Simulation summary

Formula; Theory; Remark; Electron barrier [eV]; Hole barrier [eV]
ZnO(101̄0)–W₂B interface; r2SCAN with HSE06 band edges; this method failed its lab check; -0.06; 2.56